{"compound": "tetragonal intermetallic ScCuGa2", "space_group": "P4/mmm", "system": "niobium substituting for scandium, 1 in 8", "method": "BEEF-vdW", "average DOS within approximately ±0.4 eV of the Fermi level [states/eV per atom]": 0.472}
{"compound": "orthorhombic YSi2 (yttrium disilicide)", "space_group": "Fddd", "method": "r2SCAN", "average DOS within approximately ±0.4 eV of the Fermi level [states/eV per atom]": 0.380}
{"compound": "cubic intermetallic MnRhCoZn", "space_group": "F-43m", "system": "neutral cobalt on the manganese site, 32-atom cell", "method": "PBEsol", "average DOS within approximately ±0.4 eV of the Fermi level [states/eV per atom]": 1.025, "spin polarisation in the vicinity of the Fermi level [%]": 28.41, "M_tot per cell [μB]": 28.1, "maximum atom-resolved spin moment [μB]": 2.761}
{"compound": "orthorhombic scandium sulfide (Sc3S4)", "space_group": "Cmmm", "system": "phosphorus substituting for sulfur (4-fold site), 25% P", "method": "BEEF-vdW", "average DOS within approximately ±0.4 eV of the Fermi level [states/eV per atom]": 0.228}
{"compound": "trigonal ZrMo3S6Te2", "space_group": "P3m1", "method": "TPSS", "average DOS within approximately ±0.4 eV of the Fermi level [states/eV per atom]": 0.219}
{"compound": "orthorhombic molybdenum gallium boride (Mo3Ga3B)", "space_group": "Imm2", "method": "HSE06", "average DOS within approximately ±0.4 eV of the Fermi level [states/eV per atom]": 0.553}
{"compound": "monoclinic intermetallic Ti8Al3", "space_group": "C2/m", "method": "HISS", "average DOS within approximately ±0.4 eV of the Fermi level [states/eV per atom]": 0.575}
{"compound": "Ta4AlC3 MAX phase", "system": "titanium substituting for tantalum (6-fold site), 12.5% Ti", "method": "r2SCAN", "average DOS within approximately ±0.4 eV of the Fermi level [states/eV per atom]": 0.244}
{"compound": "monoclinic intermetallic SrCa2Zn9", "space_group": "C2/m", "system": "mercury substituting for zinc (site 3 of 3), 1 in 27", "method": "HSE06", "average DOS within approximately ±0.4 eV of the Fermi level [states/eV per atom]": 0.364}
{"compound": "hexagonal intermetallic IrAl3", "space_group": "P63/mmc", "system": "mercury substituting for aluminum (3-fold site), 16.7% Hg", "method": "r2SCAN+rVV10", "average DOS within approximately ±0.4 eV of the Fermi level [states/eV per atom]": 0.165}
{"compound": "orthorhombic magnesium rhodium cobalt carbide (MgRhCo2C)", "space_group": "Pmmm", "method": "PBEsol", "average DOS within approximately ±0.4 eV of the Fermi level [states/eV per atom]": 0.799, "spin polarisation in the vicinity of the Fermi level [%]": -35.74, "maximum atom-resolved spin moment [μB]": 0.510}
{"compound": "trigonal Hf3S5Te", "space_group": "P3m1", "system": "bismuth substituting for tellurium, 1 in 4", "method": "OFR2", "remark": "doubtful", "average DOS within approximately ±0.4 eV of the Fermi level [states/eV per atom]": 0.230}
{"compound": "trigonal GaAl3N2As2", "space_group": "P3m1", "system": "tellurium substituting for arsenic (next to 4 Al), 1 in 8", "method": "vdW-DF-cx", "average DOS within approximately ±0.4 eV of the Fermi level [states/eV per atom]": 0.104}
{"compound": "trigonal intermetallic Ca3LaZn8", "space_group": "P3", "system": "neutral zinc-site vacancy (site 3 of 4), 36-atom cell", "method": "PBEsol", "average DOS within approximately ±0.4 eV of the Fermi level [states/eV per atom]": 0.514}
{"compound": "monoclinic intermetallic Ti4Nb3", "space_group": "P21/m", "method": "r2SCAN+D3(BJ)-ATM", "average DOS within approximately ±0.4 eV of the Fermi level [states/eV per atom]": 1.440}
{"compound": "TaPd5Al", "space_group": "P4/mmm", "system": "Zr substituting for Ta, 1 in 4", "method": "mBEEF", "average DOS within approximately ±0.4 eV of the Fermi level [states/eV per atom]": 0.218}
{"compound": "Nb3Ru5Co2Ag2", "space_group": "Pm", "method": "HSE06", "average DOS within approximately ±0.4 eV of the Fermi level [states/eV per atom]": 0.435, "spin polarisation in the vicinity of the Fermi level [%]": -4.30, "maximum atom-resolved spin moment [μB]": 1.980}
{"compound": "monoclinic lead tin mercury telluride (Pb3Sn2HgTe6)", "space_group": "Pm", "system": "phosphorus substituting for tellurium (next to 5 Pb and 1 Sn), 1 in 12", "method": "r2SCAN+SOC", "remark": "doubtful: the cells may differ in a second way, such as a distortion that only some of them made, so their differences needn't come from the stated change", "average DOS within approximately ±0.4 eV of the Fermi level [states/eV per atom]": 0.297}
{"compound": "orthorhombic intermetallic Pt5Zn3", "space_group": "Cmmm", "method": "BEEF-vdW", "average DOS within approximately ±0.4 eV of the Fermi level [states/eV per atom]": 0.507}
{"compound": "tetragonal intermetallic Au4Zn3In", "space_group": "P4/mmm", "system": "neutral zinc-site vacancy (site 1 of 3), 32-atom cell", "method": "HSE06", "remark": "doubtful", "average DOS within approximately ±0.4 eV of the Fermi level [states/eV per atom]": 0.234}
{"compound": "monoclinic europium lanthanum iodide (EuLaI4)", "space_group": "C2/c", "system": "strontium substituting for europium, 1 in 4", "method": "PBEsol", "remark": "doubtful", "average DOS within approximately ±0.4 eV of the Fermi level [states/eV per atom]": 0.656}
{"compound": "Au4In3Sb", "space_group": "I4/mmm", "method": "r2SCAN", "remark": "doubtful", "average DOS within approximately ±0.4 eV of the Fermi level [states/eV per atom]": 0.329}
{"compound": "trigonal MoVS3Se", "space_group": "P3m1", "system": "neutral sulfur-site vacancy (site 3 of 6), 36-atom cell", "method": "r2SCAN+D3(BJ)", "average DOS within approximately ±0.4 eV of the Fermi level [states/eV per atom]": 0.196, "spin polarisation in the vicinity of the Fermi level [%]": 6.37, "M_tot per cell [μB]": 7.734, "maximum atom-resolved spin moment [μB]": 1.607}
{"compound": "cubic intermetallic IrCo7", "space_group": "Fm-3m", "system": "neutral cobalt-site vacancy (next to 10 Co and 2 Ir), 32-atom cell", "method": "r2SCAN", "average DOS within approximately ±0.4 eV of the Fermi level [states/eV per atom]": 0.775, "spin polarisation in the vicinity of the Fermi level [%]": -63.96, "M_tot per cell [μB]": 55.22, "maximum atom-resolved spin moment [μB]": 2.028}
{"compound": "hexagonal intermetallic WRh3", "space_group": "P63/mmc", "method": "AM05", "average DOS within approximately ±0.4 eV of the Fermi level [states/eV per atom]": 0.716}
{"compound": "trigonal strontium silver copper antimonide (SrAgCu2Sb2)", "space_group": "P-3m1", "system": "potassium substituting for strontium, 1 in 4", "method": "PBEsol", "average DOS within approximately ±0.4 eV of the Fermi level [states/eV per atom]": 0.390}
{"compound": "A15 Ta3Au", "space_group": "Pm-3n", "system": "Fe substituting for Au, 1 in 8", "method": "r2SCAN+rVV10", "average DOS within approximately ±0.4 eV of the Fermi level [states/eV per atom]": 1.013}
{"compound": "PtPd2Ni5Si4", "space_group": "Pm", "system": "Ga substituting for Si (next to 5 Ni, 2 Pd and 2 Pt), 1 in 8", "method": "PBEsol", "average DOS within approximately ±0.4 eV of the Fermi level [states/eV per atom]": 0.328}
{"compound": "triclinic intermetallic Mg9LaGa3", "space_group": "P-1", "system": "silver substituting for magnesium (12-fold site), 1 in 18", "method": "SG4", "average DOS within approximately ±0.4 eV of the Fermi level [states/eV per atom]": 0.388}
{"compound": "trigonal intermetallic Sc2ZrCo3", "space_group": "P-3m1", "system": "neutral cobalt on the zirconium site, 36-atom cell", "method": "r2SCAN+rVV10", "average DOS within approximately ±0.4 eV of the Fermi level [states/eV per atom]": 0.415, "spin polarisation in the vicinity of the Fermi level [%]": 29.71, "M_tot per cell [μB]": 12.75, "maximum atom-resolved spin moment [μB]": 2.206}
{"compound": "tetragonal lanthanum platinum silver silicide (La2Pt3AgSi4)", "space_group": "P-4m2", "system": "germanium substituting for silicon (site 1 of 3), 25% Ge", "method": "vdW-DF-cx", "average DOS within approximately ±0.4 eV of the Fermi level [states/eV per atom]": 0.455}
{"compound": "tetragonal intermetallic NiCu3", "space_group": "I4/mmm", "system": "palladium substituting for nickel, 1 in 8", "method": "HSEsol", "average DOS within approximately ±0.4 eV of the Fermi level [states/eV per atom]": 0.277}